Calculated properties

BaCaO6Ru2 (I-42m, No. 121) / MACE-MPA-0 (machine-learned potential) (remark: without LO-TO splitting) / highest-frequency Γ mode without LO–TO splitting: 582 cm^-1